With r2SCAN on r2SCAN+rVV10 geometries, we obtain for a surface Co atom (bonded to 9 Co, and to Ti of the adsorbate; level with the adsorbate-free surface's top heavy atom; one of 2 alike) beside the adsorbed product of the step Ti(NMe2)4 → Ti(NMe2)3* + NMe2* on adsorbate-free Co(0001) (1.19 nm⁻² coverage) (remark: the product may have lower forms) a Bader charge of Co (ground state) of -0.37 e, a Bader charge of Co (with the core hole, counting its charge) of -0.41 e, a local spin moment of Co (ground state) of 1.62 μB, a local spin moment of Co (with the core hole) of 0.35 μB and a range of the initial-state Co 2p3/2 shifts over the like atoms (highest less lowest) of 0.09 eV.